First-principles data

Cr2F3Cl3 [R3], 2D sheet, 1-layer | LDA+U (remark: doubtful) | IP: 7.23 eV
AlGaInP3 [Imm2], V_{In}^0, vs. pure elements, 30 atoms/cell | PET-OMat-S+D3(BJ) (machine-learned potential) | formation energy: 3.79 eV